First-principles data

When a (111)-oriented surface of G-phase Al12Mn is calculated with r²SCAN, the work function φ is 4.3 eV.

We ran r2SCAN+rVV10 on Al4InN5 (No. 4) and found that its r2SCAN full-QHA average linear CTE at room temperature is 3.4 ppm/K, its degree of cancellation of the positive thermal expansivity contribution by negative-γ phonon modes at room temperature (r2SCAN with dispersion correction) is 1 % and its strength of the thermoelastic relaxation at room temperature calculated with r²SCAN including dispersion interactions is 2.45 parts per thousand.